Computed values

With PBEsol, we obtain for random substitution of nitrogen by fluorine in HfN (Fm$\bar{3}$m, cubic) (concentration 24% on the nitrogen sublattice, 12.0 per 100 sites overall) (remark: the lattice partly rebuilt itself on relaxing; a cell changed shape, which a film might not allow) a shortest distance from F to the nearest F of 2.07 Å, a shortest distance from F to the nearest N of 2.27 Å, a shortest distance from F to the nearest Hf of 2.02 Å, a shortest distance from N to the nearest N of 2.91 Å, a shortest distance from N to the nearest Hf of 2.05 Å and a shortest distance from Hf to the nearest Hf of 2.83 Å.
With harmonic transition-state theory on optB88-vdW//rev-vdW-DF2, we obtain for the reaction Ru(CH2CHCH2)2(cod)* → Ru(cyclo[CCH2CH2CHCHCH2CH2CH])(CH2CHCH2)2* + H* on Ru(0001) precovered with 7.5 CO per nm² (1.59 nm² cell, cod: 1,5-cyclooctadiene) (remark: the same calculation in rev-vdW-DF2 missed its lab check on clean surfaces' barriers; the barrier may be too high, as the path starts above the reactants' lowest state; any barrier to entering the layer is left out; may be too fast, as any rise to the separated fragments isn't counted) a log10 of the reaction probability per collision from the gas (300 °C, if the layer doesn't block it) of -4.1.
With PBEsol, we obtain for the band of the rock of CH3 bonded to Si (the 3rd highest in wavenumber of 3 such; one mode per cell) at the reacting site after the step SiMe3(NMe2) → SiMe3* + NMe2* on bare (10$\bar{1}$0) surface of GaN (simulation cell of 1.0 nm²) (remark: not checked against measurements; the product may have lower forms; rough, from few k-points) an infrared intensity (per cell, summed over both in-plane directions) of 3.3 km/mol.
Calculations on monoclinic (P21/c) HfO2 with Ca on 3.12% of the cation sites, compensating vacancies on 1.56% of the O sites and uncompensated vacancies on 3.12% of the O sites (stress-free, one quasi-random Hf31CaO61 cell) with r²SCAN+rVV10 (remark: only r2SCAN+rVV10 found the lowest electronic state) yield a density of 9.918 g/cm³.
Calculations on the Al$_\text{Ti}$-N$_\text{O}$ associate in anatase TiO$_{2}$ (I4$_{1}$/amd, tetragonal) (charge +1, spin 1/2, about Cs symmetry, nucleus: Ti with 5 O at 1.87 to 2.02 Å and 1 N at 1.95 Å, 1.95 Å from the atom with the most spin) with PBEsol on HSE06 geometries yield an isotropic ⁴⁷Ti hyperfine coupling a of 5.00 MHz, an axial ⁴⁷Ti hyperfine coupling b (A∥ = a + 2b) of 1.00 MHz, a quadrupole coupling eQVzz/h of ⁴⁷Ti of 31.3 MHz and a net spin on the atom (in its Voronoi cell) of 0.034 electrons.
With PBEsol ΔSCF on r²SCAN+rVV10 geometries, we obtain for an O atom (bonded to C and Al, and to Hf of the surface) of intact adsorbed AlMe2(OiPr) on fluorinated monoclinic HfO$_{2}$($\bar{1}$11) surface (18.3 F/nm²) (surface concentration Γ = 0.76 nm⁻²) (remark: its lab check passed, but had no case like this; the surface is metastable, as it has a lower form; a bond of the surface opens) a core-level O 1s binding energy (from the vacuum level of the adsorbate-free surface, calibrated to one measured line) of 539.23 eV and a core-level O 1s binding-energy shift (relative to the substrate's own line) of 1.40 eV.
Calculations on an O atom (bonded to 2 In, 1 Ga and 1 Zn; 3.81 Å from the defect) at interstitial H (charge -1; as a hydroxyl; nearest metals Ga at 2.4 Å, In at 2.5 Å, In at 2.6 Å, Ga at 2.9 Å and In at 3.1 Å) in amorphous In-Ga-Zn oxide (In:Ga:Zn = 3:1:1) with HSE06 on r²SCAN geometries (remark: such values missed their lab check; a learned potential made the glass; it may ionize in a larger cell; metals trap two of the electrons, and in HSE06 such forms are almost never as stable as charge +1; includes a lasting rearrangement of the glass) yield a quadrupole coupling C_Q of ¹⁷O of -2.25 MHz.
Calculations on the reaction Ca-O + HF → Ca-F + H-O of one molecule with one Ca-O bond in amorphous CaMgSi2O6 (at one 2.43 Å bond picked as typical, with the attacked Ca bonded to 7 O, and the leaving O to 1 Si and 3 Ca at angles of 105°, 110° and 117° to the bond) with transition-state theory on r²SCAN+rVV10 (remark: not checked against measurements; a learned potential made the glass; other bonds change too; the search is unsure in glasses with a metal; no tunnelling or back reaction) yield a log10 of the rate constant in s⁻¹ (once the molecule is beside the bond, 400 °C) of 7.2, a log10 of the rate per bond in s⁻¹ (in equilibrium with the gas at 1 bar, 400 °C) of 4.6, a log10 of the rate constant in s⁻¹ (once the molecule is beside the bond, 900 °C) of 9.9 and a log10 of the rate per bond in s⁻¹ (in equilibrium with the gas at 1 bar, 900 °C) of 5.0.
With RPBE//rev-vdW-DF2, we obtain for the loss of one H atom from adsorbed CH$_{3}$C(O)$_{2}$CHC(CH$_{2}$)O to the Ir(100) surface, leaving CH$_{3}$C(O)$_{2}$CHC(CH)O* and H* (remark: not checked against measurements) a reaction energy (each species adsorbed separately) of -0.02 eV.
With HSE06 on r²SCAN geometries, we obtain for a Ga atom (bonded to 5 O at 1.83 to 2.10 Å) in In-Ga-O in the amorphous phase (In:Ga at. ratio 1:1) (quenched sample no. 6, free of defects) (remark: such values missed their lab check; a learned potential made the glass; the sign means little, as η is near 1) a quadrupole coupling C_Q of ⁷¹Ga of -24.0 MHz.
With HISS, we obtain for tin-site rhenium in tetragonal rutile SnO2 (net spin 0 μB at charge +3 and 1 μB at charge +2) a mass-weighted displacement ΔQ between the charge states (+3/+2) of 2.41 amu^½ Å and a largest displacement of an atom between the charge states (+3/+2) of 0.11 Å.
Calculations on the reaction MoO2Cl2* → MoOCl2* + O* on Si-terminated Mo3Si(110) precovered with 7.4 CH3 per nm² (1.35 nm² cell) with harmonic transition-state theory on optB88-vdW//rev-vdW-DF2 (remark: the same calculation in rev-vdW-DF2 missed its lab check on clean surfaces' barriers; the layer has a lower arrangement that the search missed; the barrier may be far too high, as the path may not begin at the reactant's lowest pose; the layer rearranges into a higher form than its reference, and a lower one may exist; the barrier may be far too high, as the top wasn't joined to the reactant; no saddle, as the path falls straight to the products; may be too fast, as any rise to the separated fragments isn't counted) yield a log10 of the reaction probability per collision from the gas (300 °C, if the layer doesn't block it) of -2.5.